DFT results

gaseous MoOBr / PBE0-D3(BJ) / Mo-Br distance (centre to ligand) 2.425 Å / Mo-O distance (centre to ligand) 1.661 Å / intrinsic atomic orbital charge on the central Mo 0.93 e / Bader charge on the central Mo 1.38 e
gas-phase reaction MoO2Br2 + Si(O)(OSiH3)2 → MoO2(OSiBr(OSiH3)2)Br, second reactant: a molecular model of a silanone, which is an Si=O; surface modeled: silica / ωB97X-D3(BJ) / Mo-Br distance (broken bond, in the product) 3.61 Å / Mo-Br Mayer bond order (broken bond, in the product) 0.08 / Mo-O distance (new bond in the product) 1.86 Å / Mo-O Mayer bond order (new bond in the product) 0.84 / Si-Br distance (new bond in the product) 2.21 Å / Si-Br Mayer bond order (new bond in the product) 1.10
gas-phase reaction MoO2Br2 + SiH3OH → MoO2(OSiH3)Br + HBr, second reactant: a molecular model of a lone silanol, in its smallest model; surface modeled: silica / ωB97X-D3(BJ) / Mo-Br distance (reacting bond in the first reactant) 2.38 Å / Mo-Br Mayer bond order (reacting bond in the first reactant) 1.03 / Hirshfeld charge on the Mo in the first reactant 0.83 e / H-O distance (reacting bond in the second reactant) 0.96 Å / H-O Mayer bond order (reacting bond in the second reactant) 0.94
transition state for the insertion reaction MoO₂Br₂ + SiF₂ → MoO₂(SiBrF₂)Br in the gas phase, singlet PES / ωB97X-D3(BJ) / Mo-Br distance (breaking bond) 2.42 Å / Mo-Br Mayer bond order (breaking bond) 0.97 / Mo-Si distance (forming bond) 3.37 Å / Mo-Si Mayer bond order (forming bond) 0.19 / Si-Br distance (forming bond) 3.15 Å / Si-Br Mayer bond order (forming bond) 0.10
the gas-phase ligand exchange MoO2Br2 + AlH(CH3)2 → MoH(O)2Br + Al(CH3)2Br / ωB97X-D3(BJ) / Mo-Br distance (reacting bond in the first reactant) 2.38 Å / Mo-Br Mayer bond order (reacting bond in the first reactant) 1.03 / Hirshfeld charge on the Mo in the first reactant 0.83 e / Al-H distance (reacting bond in the second reactant) 1.59 Å / Al-H Mayer bond order (reacting bond in the second reactant) 0.94 / Hirshfeld charge on the Al in the second reactant 0.55 e